- GaAl2B2N5 (space group Imm2): PBEsol calculated band gap 2.64 eV
- ZnSe (space group P4/nmm): HSE06 calculated band gap 2.75 eV; vs measured: ZnSe (cubic, F-43m): band gap 2.6 eV